- a free-standing (010) film of 6 cation layers cut from antipolar orthorhombic (Pbca) Hf0.5Zr0.5O2, indexed on a 10.0 × 5.2 × 5.1 Å cell, Hf and Zr in alternate planes, with 5 H2O taken up on each face per 51 Å² cell: r2SCAN+rVV10 (remark: not checked against measurements) energy relative to the bulk monoclinic (P21/c) phase and free H2O at 0 K -51.3 meV per cation, energy of the crystal that it was cut from relative to the bulk monoclinic (P21/c) phase 21.6 meV per cation
- a free-standing (100) film of 6 cation layers cut from antipolar orthorhombic (Pbca) ZrO2, indexed on a 10.1 × 5.3 × 5.1 Å cell, with 2 H2O taken up on each face per 27 Å² cell: r2SCAN on r2SCAN+rVV10 geometries (remark: not checked against measurements) energy relative to the bulk monoclinic (P21/c) phase and free H2O at 0 K 2.0 meV per cation, energy of the crystal that it was cut from relative to the bulk monoclinic (P21/c) phase 39.8 meV per cation
- a free-standing (011) film of 8 cation layers cut from antipolar orthorhombic (Pbca) HfO2, indexed on a 10.0 × 5.2 × 5.0 Å cell, with 3 H2O taken up on each face per 72 Å² cell: PBEsol on r2SCAN+rVV10 geometries (remark: not checked against measurements) energy relative to the bulk monoclinic (P21/c) phase and free H2O at 0 K 184.6 meV per cation, energy of the crystal that it was cut from relative to the bulk monoclinic (P21/c) phase 42.3 meV per cation